Hf2VTe6 [C2/m, no. 12] was studied in r2SCAN+D3(BJ)-ATM, where its formation energy from the elements equals -0.78 eV atom⁻¹.

Within GLLB-SC, GaSbSe [Cm, no. 8] (at 1 GPa) is found to have an electron effective mass m* of 0.57 m₀.

V5RuGe2 [P-4m2, no. 115] was studied in r2SCAN+SOC, where its DOS within ~0.2 eV of E_F equals 0.516 states/eV per atom.

InAl2GaP3As [Pm, no. 6] was studied in PBEsol, where its hole conductivity effective mass (directional harmonic mean) equals 0.287 m₀.

Sn2Hg3Se2Te3 [C2/m] was studied in r²SCAN, where its calculated bandgap energy equals 0.00 eV.

Within WC, Hg8Se3Te5 [P3m1, no. 156] is found to have a calculated bandgap energy of 0.00 eV.

MgCd4Zn2Te7 [Imm2, no. 44] (+1% uniaxial strain along [100]) was studied in HSE06, where its calculated bandgap energy equals 1.79 eV.

Within LMBJ, CdSnMg2O4 [Pmm2, no. 25] is found to have a calculated minimum direct energy gap of 2.524 eV.